{"compound": "zirconium carbide Zr3C2", "space_group": "No. 166", "method": "r2SCAN+rVV10", "K0 [GPa]": 147}
{"compound": "thallium silver oxide TlAgO2", "space_group": "No. 166", "method": "r2SCAN+rVV10", "K0 [GPa]": 110}
{"compound": "lithium calcium nitride LiCaN", "space_group": "No. 62", "method": "r²SCAN", "K0 [GPa]": 75}
{"compound": "antiperovskite Sc3InC", "space_group": "No. 221", "method": "r²SCAN", "K0 [GPa]": 104}
{"compound": "LiMgInO3", "space_group": "Imm2", "method": "r2SCAN+rVV10", "K0 [GPa]": 143}
{"compound": "RuP4", "space_group": "C2221", "method": "r²SCAN", "K0 [GPa]": 158}
{"compound": "Ga2Te3", "space_group": "Cc", "method": "r²SCAN", "K0 [GPa]": 27}
{"compound": "barium manganese bismuth oxide Ba2Mn2Bi2O", "space_group": "No. 194", "method": "r²SCAN", "K0 [GPa]": 42}
{"compound": "strontium niobium oxide SrNb8O14", "space_group": "No. 55", "method": "r²SCAN", "K0 [GPa]": 190}
{"compound": "Rh-Pt compound Rh5Pt4", "space_group": "No. 139", "method": "r²SCAN", "K0 [GPa]": 279}
{"compound": "vanadium arsenide VAs", "space_group": "No. 63", "method": "r²SCAN", "K0 [GPa]": 108}
{"compound": "La-Ga-Sn compound La4Ga2Sn5", "space_group": "No. 10", "method": "r²SCAN", "K0 [GPa]": 61}